{"formula": "HfAg₂Zn₃", "sg": "No. 191", "xc": "DFT-r2SCAN", "resistivity–mean free path product along the worst axis [×10⁻¹⁶ Ω m²]": 20.4}
{"formula": "Sn₆PSe₃S₂", "sg": "No. 12", "xc": "r2SCAN+rVV10", "unscreened free-carrier plasma energy ħω_p [eV]": 3.84, "unscreened plasma energy (minimum over polarisation directions) [eV]": 3.62, "lowest volume plasmon energy Ep [eV]": 16.02, "fraction of incident sunlight absorbed by an opaque specimen [%]": 44, "daylight transmission at 10 nm thickness [%]": 10, "width of the hyperbolic region [eV]": 0.00}
{"formula": "Y₃Cu₄Ga₄", "sg": "No. 71", "xc": "DFT-r2SCAN", "mass density [g/cm3]": 6.74}
{"formula": "Th2Ni17-type Lu₂Co₁₇", "xc": "DFT-r2SCAN", "distance between nearest cobalt atoms [Å]": 2.28, "NN Lu–Co separation [Å]": 2.88}
{"formula": "ScZr₂NiIr₂Al₃", "sg": "No. 38", "xc": "DFT-r2SCAN", "C44 [GPa]": 62.7, "C55 [GPa]": 97.4, "C66 [GPa]": 93.7}
{"formula": "Li₃CuHf₂Se₆", "sg": "No. 12", "xc": "DFT-HSE06", "theoretical energy gap [eV]": 1.33}
{"formula": "CaP2", "sg": "P21/c", "xc": "DFT-r2SCAN", "electron density-of-states effective mass [mₑ]": 1.5, "electron effective density of states (Nc) at room temperature [cm^-3]": 4.6e+19, "energy distance from the lowest conduction band to the next [eV]": 0.00, "hole eff. mass [mₑ]": 0.74, "hole DOS effective mass [mₑ]": 0.96, "effective density of states in the valence band at room temperature [cm^-3]": 2.3e+19}
{"formula": "orthorhombic YF₃", "sg": "No. 62", "xc": "DFT-r2SCAN", "electron effective mass [mₑ]": 3.20}
{"formula": "EuFe₂P₂", "sg": "No. 139", "xc": "DFT-r2SCAN", "shear modulus [GPa]": 48.4, "Young modulus [GPa]": 117, "transverse contraction ratio": 0.21, "mass density [g/cm3]": 6.52, "bulk modulus [GPa]": 64.1, "Ranganathan–Ostoja-Starzewski anisotropy index": 0.90}
{"formula": "TlMoF4", "sg": "C2/c", "xc": "r2SCAN+U", "magnetic moment [μ_B/atom]": 0.00}
{"formula": "PtSeS", "sg": "R-3m", "xc": "r2SCAN+rVV10", "VB1–VB2 splitting [eV]": 0.18}
{"formula": "K₂CeCuF₈", "sg": "No. 2", "xc": "DFT-r2SCAN", "hole effective mass along the a axis [mₑ]": 2.9}